TlPaO3 (Pm-3m) was studied in r²SCAN, where its ρ_calc equals 9.56 g/cm^3, its decomposition energy (negative if stable) equals -45 meV atom⁻¹ and its cohesive energy of the solid equals 6.32 eV/atom.